Calculated properties

crystal, space group, theory, cell volume per atom [Å³ per atom]
Ga2Mn2Si, #164, DFT-r2SCAN, 14.5
Sr5N2S2, #12, DFT-r2SCAN, 25.2